wurtzite beryllium selenide, -1.5% biaxial strain in the (0001) plane / PBEsol / strain normal to the (0001) plane 0.537 %
PdIr in R-3m, -2.4% biaxial strain in the (0001) plane / PBEsol / strain normal to the (0001) plane 1.779 %
CdHgZr2S6 in R32, -1.6% biaxial strain in the (0001) plane / PBEsol / strain normal to the (0001) plane 2.212 %
LaPt5 in P6/mmm, -1.5% biaxial strain in the (0001) plane / PBEsol / strain normal to the (0001) plane 1.041 %
YbC6 in P63/mmc, -1.5% biaxial strain in the (0001) plane / PBEsol / strain normal to the (0001) plane 1.317 %
In2Ga5AlN8 in P3m1, -1.6% biaxial strain in the (0001) plane / PBE / strain normal to the (0001) plane 0.813 %
CsTiCl3 in P63/mmc, -1% biaxial strain in the (0001) plane / PBE / strain normal to the (0001) plane 0.385 %
WMoZn12 in R-3m, -1.5% biaxial strain in the (0001) plane / PBE / strain normal to the (0001) plane 0.788 %
Hf2Ta2NbC5 in R-3m, +2% biaxial strain in the (0001) plane / PBEsol / strain normal to the (0001) plane -1.269 %
SnSi4 in R3m, -1.2% biaxial strain in the (0001) plane / PBEsol / strain normal to the (0001) plane 0.649 %
NbW3S8 in P-6m2, -3% biaxial strain in the (0001) plane / PBE+D3(BJ) / strain normal to the (0001) plane 0.935 %
Ti5C2N3 in R-3m, -2% biaxial strain in the (0001) plane / PBEsol / strain normal to the (0001) plane 1.176 %
CuNiSe2 in P3m1, +1% biaxial strain in the (0001) plane / r2SCAN / strain normal to the (0001) plane -0.683 %
CuGaS2 (copper gallium sulfide) in R-3m, -3% biaxial strain in the (0001) plane / r2SCAN / strain normal to the (0001) plane 2.355 %
TaCo3 in R-3m, +1.2% biaxial strain in the (0001) plane / PBEsol / strain normal to the (0001) plane -0.768 %
WP (tungsten phosphide) in P-6m2, -1.5% biaxial strain in the (0001) plane / PBEsol / strain normal to the (0001) plane 1.041 %